When magnesium molybdate (P4/nbm, no. 125) is calculated with PBEsol, the formation energy from the elements is -2.26 eV atom⁻¹. In the lab, MgMoO4 (monoclinic, C2/m) shows a formation enthalpy of -1400.4 kJ/mol (298 K).

When the (010) surface of ZrCoGe (Pnma) (9.7 Å film) is calculated with r2SCAN, the WF is 4.29 eV.

We ran BEEF-vdW on a mercury atom occupying a gallium lattice site (Hg_Ga) in Hf₂Zn₂Ga (P4/mbm, no. 127) (1 in 6) and found that its electronic DOS in a window of about ±0.4 eV centered on the Fermi energy is 0.473 states/eV per atom.

We ran HSE06+D3(BJ) on AsP₅ (Cm, no. 8) (remark: doubtful: it includes the strain energy of another functional's geometry) and found that its formation energy from the elements is 0.06 eV atom⁻¹.

When the (100) surface of BeAg2SnSe4 (I-4) (14.7 Å film) is calculated with PET-OMat-S (machine-learned potential), the surface energy γ is 0.55 J/m^2.

When a nickel atom occupying a zinc lattice site (Ni_Zn) (site 1 of 3) in Sr₂Ag₃Zn₄Sn (C222, no. 21) (1 in 12) is calculated with HSE06 (remark: doubtful: it includes the strain energy of another functional's geometry), the substitution energy is 0.84 eV.

We ran r2SCAN on Zn3SeTe2 (P63mc) and found that its hole effective mass (harmonic mean over directions) is 0.276 m₀.

We ran PBEsol on the (001) surface of In2VO5 (Cmcm) (10.3 Å film) and found that its electronic DOS in a window of about ±0.2 eV centered on the Fermi energy is 0.115 states/eV per atom, its spin polarisation near the Fermi level is 78.41 % and its largest single-site spin moment (m_max) is 0.701 μB.

When Sb substituting for As (site 3 of 3) in La2Cu3AuAs4 (C222) (1 in 12) is calculated with r2SCAN, the substitution energy is 0.19 eV.

We ran SevenNet-0 (machine-learned potential) on SrIn₂I₄ (C2/m, no. 12) (remark: without LO-TO splitting) and found that its top zone-centre optical mode is 116 1/cm.

We ran LDA on a neutral gold vacancy defect (Vac_Au) (site 2 of 5) in BaCaAu₁₀ (Pmmm, no. 47) (24-atom cell, from the pure elements) (remark: doubtful: it includes the strain energy of another functional's geometry) and found that its defect formation enthalpy ΔHf is 1.13 eV.

When a freestanding sheet of Nb₂Mo₃S₇Se₃ (Cm, no. 8) (2 layers) is calculated with r2SCAN+D3(BJ), the electronic DOS in a window of about ±0.2 eV centered on the Fermi energy is 0.252 states/eV per atom.